{"compound": "PdTeSe", "space_group": "P3m1, #156", "method": "r2SCAN+rVV10", "avg. Bader vol. (Pd) [Å^3]": 17.2, "avg. Bader vol. (Te) [Å^3]": 25.8, "avg. Bader vol. (Se) [Å^3]": 23.0}
{"compound": "Mg2SiSe4", "space_group": "Pnma", "method": "DFT (r2SCAN)", "avg. Bader vol. (Mg) [Å^3]": 6.2, "avg. Bader vol. (Si) [Å^3]": 8.5, "avg. Bader vol. (Se) [Å^3]": 35.8}
{"compound": "Hf3Cu2", "space_group": "I4/mmm", "method": "DFT (r2SCAN)", "avg. Bader vol. (Hf) [Å^3]": 19.2, "avg. Bader vol. (Cu) [Å^3]": 15.7}
{"compound": "IrMgSc2", "space_group": "P4/mmm, #123", "method": "DFT (r2SCAN)", "avg. Bader vol. (Sc) [Å^3]": 12.6, "avg. Bader vol. (Mg) [Å^3]": 20.2, "avg. Bader vol. (Ir) [Å^3]": 32.2}
{"compound": "Sr5InSe6", "space_group": "C2/m", "method": "r2SCAN+rVV10", "avg. Bader vol. (Sr) [Å^3]": 19.4, "avg. Bader vol. (In) [Å^3]": 23.1, "avg. Bader vol. (Se) [Å^3]": 39.4}
{"compound": "CoCs4O4", "space_group": "I-42m, #121", "method": "r2SCAN+U+rVV10", "avg. Bader vol. (Cs) [Å^3]": 39.0, "avg. Bader vol. (Co) [Å^3]": 9.7, "avg. Bader vol. (O) [Å^3]": 20.2}
{"compound": "HfZnF6", "space_group": "R-3, #148", "method": "DFT (r2SCAN)", "avg. Bader vol. (Zn) [Å^3]": 8.4, "avg. Bader vol. (Hf) [Å^3]": 9.8, "avg. Bader vol. (F) [Å^3]": 15.8}
{"compound": "CeCaRb2O4", "space_group": "P2/m, #10", "method": "DFT (r2SCAN)", "avg. Bader vol. (Rb) [Å^3]": 23.7, "avg. Bader vol. (Ca) [Å^3]": 12.3, "avg. Bader vol. (Ce) [Å^3]": 16.3, "avg. Bader vol. (O) [Å^3]": 16.4}
{"compound": "AlAuNbTi", "space_group": "Pmmm, #47", "method": "DFT (r2SCAN)", "avg. Bader vol. (Ti) [Å^3]": 10.8, "avg. Bader vol. (Nb) [Å^3]": 17.5, "avg. Bader vol. (Au) [Å^3]": 25.6, "avg. Bader vol. (Al) [Å^3]": 12.3}
{"compound": "Tl2K2Se2S", "space_group": "C2/m, #12", "method": "r2SCAN+rVV10", "avg. Bader vol. (K) [Å^3]": 22.2, "avg. Bader vol. (Tl) [Å^3]": 31.3, "avg. Bader vol. (Se) [Å^3]": 39.2, "avg. Bader vol. (S) [Å^3]": 33.5}
{"compound": "SrSb2F10", "space_group": "Cc, #9", "method": "r2SCAN+rVV10", "avg. Bader vol. (Sr) [Å^3]": 16.9, "avg. Bader vol. (Sb) [Å^3]": 13.2, "avg. Bader vol. (F) [Å^3]": 14.6}
{"compound": "PdMgLa", "space_group": "Pmma, #51", "method": "DFT (r2SCAN)", "avg. Bader vol. (La) [Å^3]": 25.3, "avg. Bader vol. (Mg) [Å^3]": 12.6, "avg. Bader vol. (Pd) [Å^3]": 35.4}
{"compound": "PtNi3Sc4", "space_group": "R-3m, #166", "method": "DFT (r2SCAN)", "avg. Bader vol. (Sc) [Å^3]": 10.6, "avg. Bader vol. (Ni) [Å^3]": 19.9, "avg. Bader vol. (Pt) [Å^3]": 26.9}
{"compound": "Al2Cu2PtRhTi2", "space_group": "P-4m2, #115", "method": "DFT (r2SCAN)", "avg. Bader vol. (Ti) [Å^3]": 9.5, "avg. Bader vol. (Rh) [Å^3]": 23.6, "avg. Bader vol. (Pt) [Å^3]": 25.9, "avg. Bader vol. (Cu) [Å^3]": 14.7, "avg. Bader vol. (Al) [Å^3]": 7.2}
{"compound": "InRhMg2Ba", "space_group": "P4/mmm, #123", "method": "DFT (r2SCAN)", "avg. Bader vol. (Ba) [Å^3]": 31.2, "avg. Bader vol. (Mg) [Å^3]": 11.7, "avg. Bader vol. (Rh) [Å^3]": 48.0, "avg. Bader vol. (In) [Å^3]": 32.2}
{"compound": "TlNaI2", "space_group": "R-3m, #166", "method": "r2SCAN+rVV10", "avg. Bader vol. (Na) [Å^3]": 10.4, "avg. Bader vol. (Tl) [Å^3]": 33.4, "avg. Bader vol. (I) [Å^3]": 52.7}
{"compound": "Al9MgSc2", "space_group": "P4/mmm, #123", "method": "DFT (r2SCAN)", "avg. Bader vol. (Sc) [Å^3]": 11.6, "avg. Bader vol. (Mg) [Å^3]": 5.7, "avg. Bader vol. (Al) [Å^3]": 19.6}
{"compound": "Sc2InC", "space_group": "P63/mmc", "method": "DFT (r2SCAN)", "avg. Bader vol. (Sc) [Å^3]": 11.2, "avg. Bader vol. (In) [Å^3]": 33.7, "avg. Bader vol. (C) [Å^3]": 18.1}
{"compound": "Li3BaFeN3", "space_group": "R-3", "method": "DFT (r2SCAN)", "avg. Bader vol. (Li) [Å^3]": 3.2, "avg. Bader vol. (Ba) [Å^3]": 24.2, "avg. Bader vol. (Fe) [Å^3]": 13.4, "avg. Bader vol. (N) [Å^3]": 18.8}
{"compound": "Sn3LaSe6", "space_group": "P21/m, #11", "method": "r2SCAN+rVV10", "avg. Bader vol. (La) [Å^3]": 21.4, "avg. Bader vol. (Sn) [Å^3]": 20.9, "avg. Bader vol. (Se) [Å^3]": 30.9}
{"compound": "La4CoPt3", "space_group": "Pmm2", "method": "DFT (r2SCAN)", "avg. Bader vol. (La) [Å^3]": 22.4, "avg. Bader vol. (Pt) [Å^3]": 28.6, "avg. Bader vol. (Co) [Å^3]": 22.5}
{"compound": "Au8Fe", "space_group": "I4/mmm, #139", "method": "DFT (r2SCAN)", "avg. Bader vol. (Fe) [Å^3]": 11.2, "avg. Bader vol. (Au) [Å^3]": 17.9}
{"compound": "U2PtS4", "space_group": "Fdd2, #43", "method": "DFT (r2SCAN)", "avg. Bader vol. (Pt) [Å^3]": 21.1, "avg. Bader vol. (U) [Å^3]": 18.7, "avg. Bader vol. (S) [Å^3]": 22.8}
{"compound": "Pd2La5As", "space_group": "I4/mcm, #140", "method": "DFT (r2SCAN)", "avg. Bader vol. (La) [Å^3]": 26.1, "avg. Bader vol. (Pd) [Å^3]": 29.6, "avg. Bader vol. (As) [Å^3]": 35.1}